Computed values

With r2SCAN+rVV10, we obtain for a gain peak (mostly the O-H stretch of OH bonded to Hf) in the infrared difference spectrum (after less before, reacting groups only, field normal to the surface, 20 cm-1 line width) of the step Hf-O-H* + SiMe3(NMe2) → Hf-O-SiMe3* + HNMe2 (earlier: HfCl4 binds at O-H and loses Cl as HCl, then H2O replaces the grafted group's Cl with OH, releasing HCl (three times)) on OH-terminated α-cristobalite SiO₂(101) with 4.9 single Si-OH groups per nm² (lateral cell size 1.6 nm²) (remark: not checked against measurements; the product may have lower forms) an infrared intensity gained (per cell, as that of one line of the same height) of 2.0 km/mol.
With r2SCAN+rVV10, we obtain for a gain peak (mostly the Si-H stretch of SiH bonded to Ge and two Si) in the infrared difference spectrum (after less before, reacting groups only, field normal to the surface, 20 cm-1 line width) of the step SiH2Cl2(g) → SiHCl2* + H* (at the two atoms of one dimer (bare Si and bare Ge)) on (2×1) reconstruction of clean Si(001) (lateral cell size 2.4 nm²) (remark: not checked against measurements; the product may have lower forms) an infrared intensity gained (per cell, as that of one line of the same height) of 8.4 km/mol.